{"formula": "clean wz-ZnO(101̄0) surface", "case": "ordered monolayer of the thiol C12H10S (R-SH → RS* + H*, R = biphenyl-4-yl, H* on a surface anion), grafting density 3.98 molecules/nm², 2 per simulation cell", "xc": "r2SCAN+rVV10 on rev-vdW-DF2 geometries", "remark": "this kind of calculation missed its lab check; such changes were mostly too negative", "coating-induced vacuum level shift without band bending [eV]": -0.45}
{"formula": "bare Ti(0001) surface", "case": "ordered monolayer of the phosphonic acid C10H6F17O3P (R-PO(OH)2 → RPO3H* + ½ H2, R = 1H,1H,2H,2H-perfluorodecyl), grafting density 2.25 molecules/nm², 1 per simulation cell", "xc": "r2SCAN+rVV10 on rev-vdW-DF2 geometries", "remark": "this kind of calculation missed its lab check; r2SCAN+rVV10's magnetism here may be an artefact; such changes were mostly too negative; without spin, though the layer may be magnetic", "overlayer-induced change in work function ΔW [eV]": -1.01}
{"formula": "4H-SiC(0001), with one OH on each top Si atom", "case": "ordered monolayer of the aminosilane C6H17NSi (O-H* + R-SiMe2(NMe2) → O-SiMe2R* + HNMe2, R = ethyl), 2.44 molecules per nm², 1 per cell", "xc": "optB88-vdW on rev-vdW-DF2 geometries", "remark": "this kind of calculation missed its lab check; on the hexagonally stacked one of this polytype's two terraces; such changes were mostly too negative; the uncoated slab has two close forms, which differ in work function", "coating-induced vacuum level shift without band bending [eV]": -0.17}
{"formula": "bare Au(111)", "case": "ordered monolayer of the thiol C11H22S (R-SH → RS* + ½ H2, R = undec-10-enyl), 3.92 molecules per nm², 2 per cell", "xc": "rev-vdW-DF2", "remark": "this kind of calculation missed its lab check; without the metal adatoms that real thiolates bind; such changes were mostly too negative; without the herringbone reconstruction", "overlayer-induced change in work function ΔW [eV]": -1.21}
{"formula": "pristine AlN(101̄0)", "case": "ordered monolayer of the carboxylic acid C13H10O2 (R-COOH → RCOO* + H*, R = biphenyl-4-yl, H* on a surface anion), grafting density 4.32 molecules/nm², 2 per simulation cell", "xc": "optB88-vdW on rev-vdW-DF2 geometries", "remark": "this kind of calculation missed its lab check; such changes were mostly too negative", "coating-induced vacuum level shift without band bending [eV]": -1.41}
{"formula": "bare Ta(110) surface", "case": "ordered monolayer of the carboxylic acid C5H10O2 (R-COOH → RCOO* + ½ H2, R = butyl), grafting density 5.21 molecules/nm², 2 per simulation cell", "xc": "BEEF-vdW on rev-vdW-DF2 geometries", "remark": "this kind of calculation missed its lab check; such changes were mostly too negative; a carboxylate has bent over, and binds through its carbon too", "overlayer-induced change in work function ΔW [eV]": -1.20}
{"formula": "bare Ir(111) surface", "case": "ordered monolayer of the alkyne C10H18 (R-C≡CH → RCC* + ½ H2, R = octyl), grafting density 4.49 molecules/nm², 2 per simulation cell", "xc": "BEEF-vdW on rev-vdW-DF2 geometries", "remark": "this kind of calculation missed its lab check; such changes were mostly too negative", "overlayer-induced change in work function ΔW [eV]": -1.76}
{"formula": "bare Co(0001)", "case": "ordered monolayer of the carboxylic acid C12H22O2 (R-COOH → RCOO* + ½ H2, R = undec-10-enyl), 5.44 molecules per nm², 2 per cell", "xc": "optB88-vdW on rev-vdW-DF2 geometries", "remark": "this kind of calculation missed its lab check; such changes were mostly too negative; noisy by about 0.05 eV", "overlayer-induced change in work function ΔW [eV]": -1.18}
{"formula": "uncoated rutile-phase TiO₂(110)", "case": "ordered monolayer of the amine C6H7N (R-NH2 → RNH2*, R = phenyl), grafting density 3.49 molecules/nm², 2 per simulation cell", "xc": "rev-vdW-DF2", "remark": "this kind of calculation missed its lab check; sensitive to the slab's thickness; such changes were mostly too negative", "coating-induced vacuum level shift without band bending [eV]": -1.84}
{"formula": "bare Cu(111)", "case": "ordered monolayer of the alcohol C10H5F17O (R-OH → RO* + ½ H2, R = 1H,1H,2H,2H-perfluorodecyl), 3.64 molecules per nm², 2 per cell", "xc": "r2SCAN+rVV10 on rev-vdW-DF2 geometries", "remark": "this kind of calculation missed its lab check; such changes were mostly too negative", "overlayer-induced change in work function ΔW [eV]": 0.72}
{"formula": "bare Al(111)", "case": "ordered monolayer of the phosphonic acid C18H39O3P (R-PO(OH)2 → RPO3* + H2, R = octadecyl), 3.63 molecules per nm², 1 per cell", "xc": "rev-vdW-DF2", "remark": "this kind of calculation missed its lab check; such changes were mostly too negative; a thicker slab binds a little more weakly", "overlayer-induced change in work function ΔW [eV]": -1.17}
{"formula": "bare tetragonal SrTiO3(001), SrO-ended", "case": "ordered monolayer of the amine C6H7N (R-NH2 → RNH2*, R = phenyl), grafting density 3.3 molecules/nm², 1 per simulation cell", "xc": "optB88-vdW on rev-vdW-DF2 geometries", "remark": "this kind of calculation missed its lab check; such changes were mostly too negative", "coating-induced vacuum level shift without band bending [eV]": 0.27}
{"formula": "bare Ag(111) surface", "case": "ordered monolayer of the carboxylic acid C8H8O2 (R-COOH → RCOO* + ½ H2, R = benzyl), grafting density 4.63 molecules/nm², 2 per simulation cell", "xc": "rev-vdW-DF2", "remark": "this kind of calculation missed its lab check; such changes were mostly too negative", "overlayer-induced change in work function ΔW [eV]": -0.20}
{"formula": "bare Ni(111) surface", "case": "ordered monolayer of the carboxylic acid C12H24O3 (R-COOH → RCOO* + ½ H2, R = 11-hydroxyundecyl), grafting density 5.5 molecules/nm², 2 per simulation cell", "xc": "optB88-vdW on rev-vdW-DF2 geometries", "remark": "this kind of calculation missed its lab check; such changes were mostly too negative; noisy by about 0.05 eV", "overlayer-induced change in work function ΔW [eV]": -1.63}
{"formula": "pristine GaN(101̄0)", "case": "ordered monolayer of the thiol C12H23F3S (R-SH → RS* + H*, R = 12,12,12-trifluorododecyl, H* on a surface anion), grafting density 3.04 molecules/nm², 1 per simulation cell", "xc": "rev-vdW-DF2", "remark": "this kind of calculation missed its lab check; such changes were mostly too negative", "coating-induced vacuum level shift without band bending [eV]": 0.64}
{"formula": "pristine RuO₂(110)", "case": "ordered monolayer of the carboxylic acid C5H10O2 (R-COOH → RCOO* + H*, R = butyl, H* on a surface anion), grafting density 5.1 molecules/nm², 2 per simulation cell", "xc": "BEEF-vdW on rev-vdW-DF2 geometries", "remark": "this kind of calculation missed its lab check; r2SCAN+rVV10's magnetism here may be an artefact; such changes were mostly too negative; not every molecule is bonded to the surface; protons moved, so the layer isn't quite the equation's product; without spin, though the layer may be magnetic", "overlayer-induced change in work function ΔW [eV]": -1.25}
{"formula": "Ta-terminated (0001) face of θ-TaN", "case": "ordered monolayer of the thiol C8H18S (R-SH → RS* + ½ H2, R = octyl), grafting density 5.38 molecules/nm², 2 per simulation cell", "xc": "r2SCAN+rVV10 on rev-vdW-DF2 geometries", "remark": "this kind of calculation missed its lab check; such changes were mostly too negative", "overlayer-induced change in work function ΔW [eV]": -2.56}
{"formula": "adsorbate-free hexagonal-phase La₂O₃(0001)", "case": "ordered monolayer of the amine C6H7N (R-NH2 → RNH2*, R = phenyl), grafting density 4.99 molecules/nm², 2 per simulation cell", "xc": "rev-vdW-DF2", "remark": "this kind of calculation missed its lab check; such changes were mostly too negative", "coating-induced vacuum level shift without band bending [eV]": -0.39}
{"formula": "bare RuAl(110)", "case": "ordered monolayer of the carboxylic acid C7H5F9O2 (R-COOH → RCOO* + ½ H2, R = 1H,1H,2H,2H-perfluorohexyl), 2.28 molecules per nm², 2 per cell", "xc": "BEEF-vdW on rev-vdW-DF2 geometries", "remark": "this kind of calculation missed its lab check; r2SCAN+rVV10's magnetism here may be an artefact; such changes were mostly too negative", "overlayer-induced change in work function ΔW [eV]": 0.02}
{"formula": "bare TiC(100)", "case": "ordered monolayer of the phosphonic acid C12H27O3P (R-PO(OH)2 → RPO3H* + ½ H2, R = dodecyl), 3.57 molecules per nm², 1 per cell", "xc": "r2SCAN+rVV10 on rev-vdW-DF2 geometries", "remark": "this kind of calculation missed its lab check; such changes were mostly too negative", "overlayer-induced change in work function ΔW [eV]": -0.12}
{"formula": "bare Re(0001) surface", "case": "ordered monolayer of the amine C10H6F17N (R-NH2 → RNH2*, R = 1H,1H,2H,2H-perfluorodecyl), grafting density 2.54 molecules/nm², 1 per simulation cell", "xc": "BEEF-vdW on rev-vdW-DF2 geometries", "remark": "this kind of calculation missed its lab check; such changes were mostly too negative", "overlayer-induced change in work function ΔW [eV]": -1.23}
{"formula": "bare Rh(111) surface", "case": "ordered monolayer of the sulfonic acid C4H10O3S (R-SO3H → RSO3* + ½ H2, R = butyl), grafting density 4.02 molecules/nm², 1 per simulation cell", "xc": "rev-vdW-DF2", "remark": "this kind of calculation missed its lab check; such changes were mostly too negative", "overlayer-induced change in work function ΔW [eV]": -2.70}
{"formula": "bare WC(0001), ending in W", "case": "ordered monolayer of the phosphonic acid C18H39O3P (R-PO(OH)2 → RPO3H* + ½ H2, R = octadecyl), grafting density 3.42 molecules/nm², 1 per simulation cell", "xc": "r2SCAN+rVV10 on rev-vdW-DF2 geometries", "remark": "this kind of calculation missed its lab check; such changes were mostly too negative", "overlayer-induced change in work function ΔW [eV]": -2.69}
{"formula": "pristine TiN(100)", "case": "ordered monolayer of the carboxylic acid C12H22O2 (R-COOH → RCOO* + ½ H2, R = undec-10-enyl), grafting density 3.74 molecules/nm², 1 per simulation cell", "xc": "rev-vdW-DF2", "remark": "this kind of calculation missed its lab check; such changes were mostly too negative", "overlayer-induced change in work function ΔW [eV]": 0.43}